| Compound | Space group | Theory | Calculated Eg [eV] |
|---|---|---|---|
| rhombohedral NaRuBr3 | R-3 | DFT-HSE06 | 2.8 |
| trigonal LaMg2As2 | P-3m1 | DFT-r2SCAN | 0.0 |